Computed values

[evGW0@PBEsol] hafnium disulfide (HfS₂) in R3̄m, [0001] axis strained by +1%, remaining dimensions unchanged: calculated minimum direct energy gap = 3.308 eV
[vdW-DF3-opt1] BiAsSe₃ in R3m, pressurized to 1 GPa: calculated minimum direct energy gap = 0.352 eV
[HSE06] lithium niobite (LiNbO₂) in P6₃/mmc, +2% uniaxial strain parallel to [112̄0]: calculated minimum direct energy gap = 2.169 eV
[GLLB-SC] ScInS₃ in P2₁/m, -0.75% uniaxial strain parallel to [010]: calculated minimum direct energy gap = 3.438 eV
[HSE06] aluminum arsenate (AlAsO₄) in P3₁21: calculated minimum direct energy gap = 6.368 eV
[HSE06] Cd₄Zn₂Se₂Te₃S in P1, +2% (100) biaxial strain: calculated minimum direct energy gap = 1.592 eV, elastic strain energy = 6.455 meV atom⁻¹, half-trace of the in-plane stress tensor (compression negative) = 1.726 GPa
[HSE06+D3] Hg2Br3I in Cm, at 2 GPa: calculated minimum direct energy gap = 2.549 eV
[PBEsol] T2-MgAl₂C₂: calculated minimum direct energy gap = 2.895 eV